Relaxed structures from a DFT study of TiB2 (P6/mmm); AlB2-type structure, in shear on (10-10) along [-12-10]

They can include metastable forms, forms that only their symmetry keeps from distorting, and reference structures, such as a clean host or a free molecule. Many lattices were held, and may come from another functional.

The crystal (TiB2), relaxed in r2SCAN with its shear strain held at 1.4% and its other strains free:
{"group": "P2/m", "cell": {"a": 3.007, "b": 3.223, "c": 3.024, "beta": 119.39}, "sites": [["B", "2n", 0.3333, 0.5, 0.667], ["Ti", "1a", 0, 0, 0]]}

The crystal (TiB2), relaxed in r2SCAN with its shear strain held at 3.5% and its other strains free:
{"group": "P2/m", "cell": {"a": 2.981, "b": 3.224, "c": 3.025, "beta": 118.46}, "sites": [["B", "2n", 0.3332, 0.5, 0.6675], ["Ti", "1a", 0, 0, 0]]}

The crystal (TiB2), relaxed in r2SCAN with its shear strain held at 7% and its other strains free:
{"group": "P2/m", "cell": {"a": 2.943, "b": 3.225, "c": 3.025, "beta": 116.85}, "sites": [["B", "2n", 0.3327, 0.5, 0.6683], ["Ti", "1a", 0, 0, 0]]}

The crystal (TiB2), relaxed in r2SCAN with its shear strain held at 10.5% and its other strains free:
{"group": "P2/m", "cell": {"a": 2.91, "b": 3.227, "c": 3.027, "beta": 115.18}, "sites": [["B", "2n", 0.3318, 0.5, 0.6687], ["Ti", "1a", 0, 0, 0]]}

The crystal (TiB2), relaxed in r2SCAN with its shear strain held at 14% and its other strains free:
{"group": "P2/m", "cell": {"a": 2.882, "b": 3.232, "c": 3.028, "beta": 113.46}, "sites": [["B", "2n", 0.3305, 0.5, 0.6689], ["Ti", "1a", 0, 0, 0]]}

The crystal (TiB2), relaxed in r2SCAN with its shear strain held at 17.5% and its other strains free:
{"group": "P2/m", "cell": {"a": 2.861, "b": 3.238, "c": 3.03, "beta": 111.68}, "sites": [["B", "2n", 0.3289, 0.5, 0.6688], ["Ti", "1a", 0, 0, 0]]}

The crystal (TiB2), relaxed in r2SCAN with its shear strain held at 21% and its other strains free:
{"group": "P2/m", "cell": {"a": 2.845, "b": 3.244, "c": 3.034, "beta": 109.87}, "sites": [["B", "2n", 0.3271, 0.5, 0.6686], ["Ti", "1a", 0, 0, 0]]}

The crystal (TiB2), relaxed in r2SCAN with its shear strain held at 24.5% and its other strains free:
{"group": "P2/m", "cell": {"a": 2.837, "b": 3.248, "c": 3.04, "beta": 108.03}, "sites": [["B", "2n", 0.3247, 0.5, 0.6678], ["Ti", "1a", 0, 0, 0]]}

The crystal (TiB2), relaxed in r2SCAN with its shear strain held at 31.5% and its other strains free:
{"group": "P2/m", "cell": {"a": 2.861, "b": 3.22, "c": 3.108, "beta": 104.76}, "sites": [["B", "2n", 0.3032, 0.5, 0.6424], ["Ti", "1a", 0, 0, 0]]}

The crystal (TiB2), relaxed in r2SCAN with its shear strain held at 30.63% and its other strains free:
{"group": "P2/m", "cell": {"a": 2.843, "b": 3.251, "c": 3.062, "beta": 104.84}, "sites": [["B", "2n", 0.3173, 0.5, 0.662], ["Ti", "1a", 0, 0, 0]]}

The crystal (TiB2), relaxed in r2SCAN with its shear strain held at 29.75% and its other strains free:
{"group": "P2/m", "cell": {"a": 2.845, "b": 3.24, "c": 3.073, "beta": 105.43}, "sites": [["B", "2n", 0.3137, 0.5, 0.6565], ["Ti", "1a", 0, 0, 0]]}

The crystal (TiB2), relaxed in r2SCAN with its shear strain held at 28% and its other strains free:
{"group": "P2/m", "cell": {"a": 2.839, "b": 3.248, "c": 3.055, "beta": 106.25}, "sites": [["B", "2n", 0.3194, 0.5, 0.6633], ["Ti", "1a", 0, 0, 0]]}

The crystal (TiB2), relaxed in PBEsol with its shear strain held at 1.4% and its other strains free:
{"group": "P2/m", "cell": {"a": 3.0, "b": 3.186, "c": 3.018, "beta": 119.39}, "sites": [["B", "2n", 0.3333, 0.5, 0.6672], ["Ti", "1a", 0, 0, 0]]}

The crystal (TiB2), relaxed in PBEsol with its shear strain held at 3.5% and its other strains free:
{"group": "P2/m", "cell": {"a": 2.974, "b": 3.187, "c": 3.018, "beta": 118.46}, "sites": [["B", "2n", 0.3332, 0.5, 0.6679], ["Ti", "1a", 0, 0, 0]]}

The crystal (TiB2), relaxed in PBEsol with its shear strain held at 7% and its other strains free:
{"group": "P2/m", "cell": {"a": 2.936, "b": 3.188, "c": 3.018, "beta": 116.86}, "sites": [["B", "2n", 0.3328, 0.5, 0.669], ["Ti", "1a", 0, 0, 0]]}

The crystal (TiB2), relaxed in PBEsol with its shear strain held at 10.5% and its other strains free:
{"group": "P2/m", "cell": {"a": 2.902, "b": 3.191, "c": 3.019, "beta": 115.19}, "sites": [["B", "2n", 0.3319, 0.5, 0.6699], ["Ti", "1a", 0, 0, 0]]}

The crystal (TiB2), relaxed in PBEsol with its shear strain held at 14% and its other strains free:
{"group": "P2/m", "cell": {"a": 2.873, "b": 3.197, "c": 3.02, "beta": 113.46}, "sites": [["B", "2n", 0.3308, 0.5, 0.6706], ["Ti", "1a", 0, 0, 0]]}

The crystal (TiB2), relaxed in PBEsol with its shear strain held at 17.5% and its other strains free:
{"group": "P2/m", "cell": {"a": 2.849, "b": 3.206, "c": 3.02, "beta": 111.69}, "sites": [["B", "2n", 0.3295, 0.5, 0.6712], ["Ti", "1a", 0, 0, 0]]}

The crystal (TiB2), relaxed in PBEsol with its shear strain held at 21% and its other strains free:
{"group": "P2/m", "cell": {"a": 2.832, "b": 3.213, "c": 3.023, "beta": 109.87}, "sites": [["B", "2n", 0.328, 0.5, 0.6717], ["Ti", "1a", 0, 0, 0]]}

The crystal (TiB2), relaxed in PBEsol with its shear strain held at 24.5% and its other strains free:
{"group": "P2/m", "cell": {"a": 2.821, "b": 3.221, "c": 3.025, "beta": 108.01}, "sites": [["B", "2n", 0.3262, 0.5, 0.6719], ["Ti", "1a", 0, 0, 0]]}

The crystal (TiB2), relaxed in PBEsol with its shear strain held at 28% and its other strains free:
{"group": "P2/m", "cell": {"a": 2.817, "b": 3.229, "c": 3.03, "beta": 106.15}, "sites": [["B", "2n", 0.324, 0.5, 0.6718], ["Ti", "1a", 0, 0, 0]]}

The crystal (TiB2), relaxed in PBEsol with its shear strain held at 35% and its other strains free:
{"group": "P2/m", "cell": {"a": 2.829, "b": 3.244, "c": 3.046, "beta": 102.41}, "sites": [["B", "2n", 0.3173, 0.5, 0.6689], ["Ti", "1a", 0, 0, 0]]}

The crystal (TiB2), relaxed in PBEsol with its shear strain held at 35% and its other strains free:
{"group": "P2/m", "cell": {"a": 2.874, "b": 3.163, "c": 3.137, "beta": 103.15}, "sites": [["B", "2n", 0.294, 0.5, 0.6321], ["Ti", "1a", 0, 0, 0]]}

The crystal (TiB2), relaxed in PBEsol with its shear strain held at 34.12% and its other strains free:
{"group": "P2/m", "cell": {"a": 2.828, "b": 3.24, "c": 3.043, "beta": 102.87}, "sites": [["B", "2n", 0.3175, 0.5, 0.6687], ["Ti", "1a", 0, 0, 0]]}

The crystal (TiB2), relaxed in PBEsol with its shear strain held at 34.12% and its other strains free:
{"group": "P2/m", "cell": {"a": 2.852, "b": 3.197, "c": 3.092, "beta": 103.27}, "sites": [["B", "2n", 0.3025, 0.5, 0.6466], ["Ti", "1a", 0, 0, 0]]}

The crystal (TiB2), relaxed in PBEsol with its shear strain held at 33.25% and its other strains free:
{"group": "P2/m", "cell": {"a": 2.833, "b": 3.223, "c": 3.058, "beta": 103.47}, "sites": [["B", "2n", 0.312, 0.5, 0.6602], ["Ti", "1a", 0, 0, 0]]}

The crystal (TiB2), relaxed in PBEsol with its shear strain held at 31.5% and its other strains free:
{"group": "P2/m", "cell": {"a": 2.821, "b": 3.231, "c": 3.043, "beta": 104.33}, "sites": [["B", "2n", 0.3184, 0.5, 0.6678], ["Ti", "1a", 0, 0, 0]]}

The crystal (TiB2), relaxed in RPBE with its shear strain held at 1.4% and its other strains free:
{"group": "P2/m", "cell": {"a": 3.03, "b": 3.247, "c": 3.048, "beta": 119.39}, "sites": [["B", "2n", 0.3333, 0.5, 0.6671], ["Ti", "1a", 0, 0, 0]]}

The crystal (TiB2), relaxed in RPBE with its shear strain held at 3.5% and its other strains free:
{"group": "P2/m", "cell": {"a": 3.004, "b": 3.248, "c": 3.048, "beta": 118.46}, "sites": [["B", "2n", 0.3332, 0.5, 0.6677], ["Ti", "1a", 0, 0, 0]]}

The crystal (TiB2), relaxed in RPBE with its shear strain held at 7% and its other strains free:
{"group": "P2/m", "cell": {"a": 2.966, "b": 3.25, "c": 3.049, "beta": 116.86}, "sites": [["B", "2n", 0.3327, 0.5, 0.6686], ["Ti", "1a", 0, 0, 0]]}

The crystal (TiB2), relaxed in RPBE with its shear strain held at 10.5% and its other strains free:
{"group": "P2/m", "cell": {"a": 2.931, "b": 3.256, "c": 3.049, "beta": 115.19}, "sites": [["B", "2n", 0.3319, 0.5, 0.6692], ["Ti", "1a", 0, 0, 0]]}

The crystal (TiB2), relaxed in RPBE with its shear strain held at 14% and its other strains free:
{"group": "P2/m", "cell": {"a": 2.903, "b": 3.261, "c": 3.05, "beta": 113.46}, "sites": [["B", "2n", 0.3307, 0.5, 0.6696], ["Ti", "1a", 0, 0, 0]]}

The crystal (TiB2), relaxed in RPBE with its shear strain held at 17.5% and its other strains free:
{"group": "P2/m", "cell": {"a": 2.882, "b": 3.265, "c": 3.053, "beta": 111.68}, "sites": [["B", "2n", 0.3293, 0.5, 0.6699], ["Ti", "1a", 0, 0, 0]]}

The crystal (TiB2), relaxed in RPBE with its shear strain held at 21% and its other strains free:
{"group": "P2/m", "cell": {"a": 2.866, "b": 3.27, "c": 3.056, "beta": 109.86}, "sites": [["B", "2n", 0.3275, 0.5, 0.67], ["Ti", "1a", 0, 0, 0]]}

The crystal (TiB2), relaxed in RPBE with its shear strain held at 24.5% and its other strains free:
{"group": "P2/m", "cell": {"a": 2.857, "b": 3.278, "c": 3.061, "beta": 108.02}, "sites": [["B", "2n", 0.3254, 0.5, 0.6695], ["Ti", "1a", 0, 0, 0]]}

The crystal (TiB2), relaxed in RPBE with its shear strain held at 31.5% and its other strains free:
{"group": "P2/m", "cell": {"a": 2.862, "b": 3.287, "c": 3.08, "beta": 104.33}, "sites": [["B", "2n", 0.3188, 0.5, 0.6658], ["Ti", "1a", 0, 0, 0]]}

The crystal (TiB2), relaxed in RPBE with its shear strain held at 35% and its other strains free:
{"group": "P2/m", "cell": {"a": 2.935, "b": 3.166, "c": 3.264, "beta": 103.95}, "sites": [["B", "2n", 0.2859, 0.5, 0.6111], ["Ti", "1a", 0, 0, 0]]}

The crystal (TiB2), relaxed in RPBE with its shear strain held at 33.25% and its other strains free:
{"group": "P2/m", "cell": {"a": 2.911, "b": 3.215, "c": 3.181, "beta": 104.17}, "sites": [["B", "2n", 0.2936, 0.5, 0.6274], ["Ti", "1a", 0, 0, 0]]}

The crystal (TiB2), relaxed in RPBE with its shear strain held at 32.37% and its other strains free:
{"group": "P2/m", "cell": {"a": 2.891, "b": 3.241, "c": 3.14, "beta": 104.33}, "sites": [["B", "2n", 0.301, 0.5, 0.6401], ["Ti", "1a", 0, 0, 0]]}

The crystal (TiB2), relaxed in RPBE with its shear strain held at 31.5% and its other strains free:
{"group": "P2/m", "cell": {"a": 2.878, "b": 3.256, "c": 3.117, "beta": 104.63}, "sites": [["B", "2n", 0.3071, 0.5, 0.649], ["Ti", "1a", 0, 0, 0]]}

The crystal (TiB2), relaxed in RPBE with its shear strain held at 28% and its other strains free:
{"group": "P2/m", "cell": {"a": 2.856, "b": 3.28, "c": 3.074, "beta": 106.21}, "sites": [["B", "2n", 0.3206, 0.5, 0.666], ["Ti", "1a", 0, 0, 0]]}
